tetragonal P42/nmc Hf0.5Zr0.5O2 (100) film sandwiched between Ir(110) electrodes under short-circuit conditions, 8 cation planes thick, ordered alloy, clamped to the polar phase's lattice, pseudocubic indices, fourfold axis in the plane along the polar phase's long axis, fcc Ir strained to fit the film, abrupt single-domain model, planes counted from an interface, mean of both sides
functional: r2SCAN+rVV10
remark: not checked against measurements
mean cation Bader charge q_Bader in cation plane 1: 2.52 e
mean cation Bader charge q_Bader in cation plane 2: 2.67 e
mean cation Bader charge q_Bader in cation plane 3: 2.67 e
mean cation Bader charge q_Bader in cation plane 4: 2.67 e